Calculated properties

At the RS-DDH level, Ga2B2P3Sb (space group R3m) shows a calculated energy gap of 1.14 eV.
According to r2SCAN, In2GeTe4 (space group I-4m2) has a calculated energy gap of 0.00 eV.
At the vdW-DF-cx level, Al4NP2As (space group P3m1) shows a calculated energy gap of 0.00 eV.
According to PBEsol, Ba2Mo2CO5 (space group P4/mmm) has a calculated energy gap of 0.00 eV.